Calculated properties

hafnium technetium iron antimonide (HfTcFeSb) [No. 216] was studied in DFT-r2SCAN, where its average Bader charge of Hf equals 1.44 e, its average Bader charge of Tc equals -0.88 e, its average Bader charge of Fe equals -0.38 e and its average Bader charge of Sb equals -0.18 e.